First-principles data

formula & space group & case & theory & remark & least vertical distance from the electrons' band to the next, near its edge, in HSE06, up to 5 eV [eV] \\
\hline
Sc2Ga4O9 & C2/m & - & HSE06 hybrid DFT & - & 1.02 \\
Si$_2$O$_3$Cl$_2$ & No. 122 & - & HSE06 hybrid DFT & - & 1.52 \\
In17PaMo2TcO36 & P1 & carriers: electrons & HSE06 hybrid DFT & without spin-orbit coupling & 0.04 \\
InAlO$_3$ & No. 194 & carriers: electrons & HSE06 hybrid DFT & - & 1.47 \\